Simulation summary

With hybrid DFT (HSE06), we obtain for Cs2MoBrCl6 [P-1] a theoretical least direct gap of 1.21 eV.
Calculations on Gd3Sb5O12 [I-43m] with hybrid DFT (HSE06) yield a theoretical least direct gap of 4.27 eV and a theoretical band gap with spin-orbit coupling of 4.23 eV.
With DFT (r2SCAN), we obtain for Li8Sb2S [Immm, No. 71] a theoretical least direct gap of 1.04 eV and a theoretical band gap with spin-orbit coupling of 0.97 eV.
Calculations on C13H14N2O4 [P-1, No. 2] with r2SCAN+rVV10 yield a theoretical least direct gap of 2.77 eV.
With hybrid DFT (HSE06), we obtain for Fe10O9F11 [P1, No. 1] a theoretical least direct gap of 1.74 eV.
Calculations on yttrium silver tin sulfide (YAgSn2S4) [P2/m, No. 10] with DFT (r2SCAN) yield a theoretical least direct gap of 1.02 eV and a theoretical band gap with spin-orbit coupling of 0.74 eV.
Calculations on lanthanum iron oxide (LaFeO4) [I4_1/amd, No. 141] with hybrid DFT (HSE06) yield a theoretical least direct gap of 2.04 eV.
With hybrid DFT (HSE06), we obtain for barium chloride iodide (BaICl) [Pnma, No. 62] a theoretical least direct gap of 4.65 eV, a theoretical band gap with spin-orbit coupling of 4.40 eV and a theoretical least direct gap with spin-orbit coupling of 4.40 eV.
With hybrid DFT (HSE06), we obtain for intermetallic FrKAu2 [Amm2, No. 38] a theoretical least direct gap of 0.29 eV and a theoretical band gap with spin-orbit coupling of 0.00 eV.
Calculations on sodium nickel manganese oxide (Na2NiMn2O6) [C2/m, No. 12] with hybrid DFT (HSE06) yield a theoretical least direct gap of 3.60 eV.
With hybrid DFT (HSE06), we obtain for Cs5H3I2 [C2/m] a theoretical least direct gap of 3.80 eV, a theoretical band gap with spin-orbit coupling of 3.79 eV and a theoretical least direct gap with spin-orbit coupling of 3.79 eV.
Calculations on Li2TcF6 [P-31m] with hybrid DFT (HSE06) yield a theoretical least direct gap of 4.49 eV.
Calculations on RbMg2Cl5 [Cmcm] with r2SCAN+rVV10 yield a theoretical least direct gap of 5.51 eV.
Calculations on sodium thallium nickel oxide (Na3Tl2NiO6) [C2/m, No. 12] with hybrid DFT (HSE06) yield a theoretical least direct gap of 2.20 eV and a theoretical band gap with spin-orbit coupling of 2.11 eV.
Calculations on Li8NpSe6 [R-3] with hybrid DFT (HSE06) yield a theoretical least direct gap of 2.61 eV.
With hybrid DFT (HSE06), we obtain for Sr2InRuO6 [Fm-3m] a theoretical least direct gap of 2.78 eV.